Computed values

Compound  System  Functional  Remark  Shortest bond from adsorbate Cl to surface Hf [Å]  Shortest bond from adsorbate B to surface O [Å]  Largest change in B-Cl bond length on adsorption [Å]
BCl3 on clean amorphous HfO2  non-dissociative adsorption, θ = 0.84 nm⁻²  r2SCAN+rVV10  one small patch, and a learned potential made the glass; at best metastable, as a reacted form is lower in r2SCAN+rVV10  2.69  1.42  0.193